Si(111) with a PdSb overlayer by r2SCAN → interface energy 0.26 J/m^2
AlGaN₂(10-10) with an IrSi overlayer by r2SCAN with HSE06 band edges (remark: this method failed its lab check) → n-type Schottky barrier height 1.60 eV, p-type Schottky barrier height 2.58 eV
Fddd TiGe2(010) on P-3m1 Ag2BaS2(0001) by r2SCAN+rVV10 → minimum interfacial distance 2.50 angstrom, interface dipole potential step ΔV 0.45 eV
MoB₂(10-14) grown on KPrTe₂(0001) by r2SCAN+rVV10 (remark: this method failed a lab check: work of separation) → ideal work of separation (W_sep) 0.48 J/m^2
O-terminated diamond(111) with a MoAl₅ overlayer by r2SCAN with HSE06 band edges (remark: this method failed its lab check) → n-type Schottky barrier height 3.03 eV, p-type Schottky barrier height 2.27 eV
Nb(110)/BeO(10−10) interface by r2SCAN+rVV10 with HSE06 band edges → n-type Schottky barrier height 4.75 eV
MgSe–In₀.₉₃₇₅Al₀.₀₆₂₅As₀.₆₈₇₅P₀.₃₁₂₅ heterointerface on MgSe(110) by HSE06+SOC (remark: this method failed a lab check: barrier for electrons) → band offset CBM(In₀.₉₃₇₅Al₀.₀₆₂₅As₀.₆₈₇₅P₀.₃₁₂₅) − CBM(MgSe) -0.981 eV
Si₂N₂O(110) covered by Zn₂PN₃(100) by r2SCAN+rVV10 with HSE06 band edges → band offset VBM(Zn₂PN₃) − VBM(Si₂N₂O) 0.68 eV, band offset CBM(Zn₂PN₃) − CBM(Si₂N₂O) -1.76 eV
amorphous Nb0.9B0.1O2.4 on SiGe by dielectric-dependent PBE0 (remark: a learned potential made the glass; this method failed its lab check) → calculated energy gap of the insulator 5.330 eV
Sb(0001) grown on KHoS₂(10-11) by r2SCAN+rVV10 → minimum interfacial distance 3.24 angstrom, interface dipole potential step ΔV 1.09 eV
YOF(0001) grown on Na₃OCl(100) by r2SCAN+rVV10 → ideal work of separation (W_sep) 0.58 J/m^2, minimum interfacial distance 2.19 angstrom, interface dipole potential step ΔV 1.08 eV
Si(110) with a Ni₂Ge overlayer by r2SCAN with HSE06 band edges → n-type Schottky barrier height 0.47 eV, p-type Schottky barrier height 0.65 eV
I4/mmm In(101) on F-43m CdS(110) by r2SCAN+rVV10 (remark: this method failed a lab check: work of separation) → ideal work of separation (W_sep) 0.58 J/m^2
Rb₂S(111) grown on Nd₂O₂Se(0001) by r2SCAN+rVV10 → ideal work of separation (W_sep) 0.26 J/m^2, minimum interfacial distance 2.91 angstrom, interface dipole potential step ΔV -1.42 eV
In₀.₆₂₅Ga₀.₃₇₅As₀.₈₇₅Sb₀.₁₂₅–InGaAs (62.5% In) heterointerface on InP(001) by HSE06+SOC → band offset CBM(In₀.₆₂₅Ga₀.₃₇₅As) − CBM(In₀.₆₂₅Ga₀.₃₇₅As₀.₈₇₅Sb₀.₁₂₅) -0.009 eV, band offset VBM(In₀.₆₂₅Ga₀.₃₇₅As₀.₈₇₅Sb₀.₁₂₅) − VBM(In₀.₆₂₅Ga₀.₃₇₅As) 0.198 eV, calculated E_g(In₀.₆₂₅Ga₀.₃₇₅As₀.₈₇₅Sb₀.₁₂₅) 0.347 eV, calculated E_g(In₀.₆₂₅Ga₀.₃₇₅As) 0.536 eV
ML HfSe₂ on a Pt₃Sn(111) electrode by r2SCAN+rVV10 → unrelaxed work of separation W_sep 0.839 J/m^2, height of the monolayer above the substrate surface 2.612 angstrom, work function Φ of the contact 5.254 eV, E_vac(with sheet) − E_vac(without sheet) -0.354 eV
CaGeN₂(001) grown on Ge(100) by r2SCAN+rVV10 → minimum interfacial distance 1.84 angstrom
Ta(110)/Zr-terminated SrZrO₃(101) interface by r2SCAN+rVV10 (remark: this method failed a lab check: a work of adhesion's change between two substrates) → separation work 1.98 J/m^2, adhesion energy W_ad (capped at twice the metal's surface energy) 1.98 J/m^2, equilibrium wetting angle θ_eq 108 degrees
Pt substituting for Ni at the NiSi(001)/Si(001) interface, impurity sheet density 1.12×10¹⁴ cm⁻² by HSE06 (remark: an idealized interface; the same calculation in r2SCAN failed its lab check) → n-type SBH modulation by the interfacial dopant, relative to the undoped contact -0.01 eV
crystalline W₃Ta–amorphous ZrO₂ interface, with 7 O/nm² at the interface by r2SCAN (remark: a learned potential made the glass; this method failed its lab check) → WF_eff 4.228 eV
4H-SiC(000-1) with a CaAl₂ overlayer by r2SCAN → interface energy 1.38 J/m^2
B in place of Ge or Si at the interface of NiSi0.5Ge0.5(10-1) on Si0.5Ge0.5(111), 1.88×10¹⁴ per cm² by r2SCAN (remark: an idealized interface; this method failed its lab check) → energy change on moving the impurity from the main interface site to the Si site in the bulk of Si₀.₅Ge₀.₅ 0.63 eV, energy change on moving the impurity from the main interface site to the Ge site in the bulk of Si₀.₅Ge₀.₅ 0.64 eV, energy change on moving the dopant from the main interface site to the Si site in the sixth atomic layer on the Si₀.₅Ge₀.₅ side 0.53 eV, E(Si site, Si₀.₅Ge₀.₅ atomic layer 3) − E(main interface site) 0.35 eV, energy of the Ge-site substitutional defect in the first atomic layer on the Si₀.₅Ge₀.₅ side, relative to the primary interface site 0.00 eV, energy of the Ge-site substitutional defect in the first atomic layer on the NiSi₀.₅Ge₀.₅ side, relative to the primary interface site 0.18 eV
Cs(110) grown on NiGe(101) by r2SCAN+rVV10 → ideal work of separation (W_sep) 1.04 J/m^2, minimum interfacial distance 3.37 angstrom, Φ(Cs) − Φ(NiGe) -2.85 eV
SiGe(001) with a La₅Si₃ overlayer by r2SCAN → interface energy -0.19 J/m^2